Calculated properties

Re substituting for Mn in MnPd3Al4 [P4/mmm] (1 in 4) was studied in r2SCAN, where its DOS within ~0.4 eV of E_F equals 0.326 states/eV per atom, its DOS spin polarization near E_F equals -9.46 %, its net spin magnetic moment per cell equals 9.751 μB and its maximum site-projected spin moment equals 3.356 μB.
CuF3 [Im-3] was studied in HSEsol, where its DOS within ~0.4 eV of E_F equals 0.245 states/eV per atom.